| Formula | Space group | System | Method | Remark | Surface energy [J/m2] |
|---|---|---|---|---|---|
| FrInO2 | I-42d | (110) face, film 11.2 angstroms in thickness | PBEsol | - | 0.70 |
| Mn2ZnO6 | P-31m | (10-10) face, film 12.4 angstroms in thickness | r²SCAN | - | 0.34 |
| BeCdSn2As4 | I-4 | (100) face, film 8.7 angstroms in thickness | r²SCAN | - | 0.81 |
| Cs2SeCl6 | Fm-3m | (110) face, film 7.3 angstroms in thickness | MS0 | doubtful: it includes the strain energy of another functional's geometry | 0.11 |
| Fe5Co | P-3m1 | (11-20) surface, 5.9 Å film | PBEsol | - | 2.85 |
| B2 GdAl | - | (110) face, film 5.1 angstroms in thickness | rMS-RPBEl | doubtful: it includes the strain energy of another functional's geometry | 0.92 |
| Cs3Bi2Cl9 | P321 | (0001) face, film 9.4 angstroms in thickness | r²SCAN | doubtful: it includes the strain energy of another functional's geometry | 0.07 |
| Mg2HgZnS4 | P3m1 | (11-20) face, film 4.0 angstroms in thickness | PBEsol+D3(BJ) | doubtful: it includes the strain energy of another functional's geometry | 0.60 |